Computed values

Task: estimate the RPBE at r2SCAN's lattice result for the complex formed by the N interstitial and the O interstitial ($\mathrm{N_{i}}$–$\mathrm{O_{i}}$) in 4H-SiC (P6$_3$mc) (4H polytype, charge -1, Cs symmetry, local vibrational mode: the 3rd highest of 5) (remark: may lie within the host's longitudinal optical band).
Answer: ω$_{harm}$ 999 1/cm